DFT results

According to r2SCAN, V_O filled by one H in low-density amorphous InGaZnO4 (mass density 5.53 g/cm³) (charge -1, with H bonded to Ga at 1.58 Å, and 2.76 Å from the nearest O) (remark: a learned potential made the glass; this method's wavenumbers just missed their lab check) has a largest harmonic wavenumber of the hydrogen vibrations of 1796 1/cm and a H Bader charge of -0.43 e.